bilayer of H-MoSeTe (Se-Mo-Te from the bottom) in AbA AbA stacking, stacking listed bottom to top, anions in uppercase
functional: r2SCAN+rVV10
remark: not checked against measurements
ΔE_tot w.r.t. AbA BcB stacking: 81.57 meV per unit cell
vertical separation between the closest atomic planes of neighboring layers: 4.034 Å
electrostatic potential offset between vacuum plateaus (top minus bottom): 1457.0 mV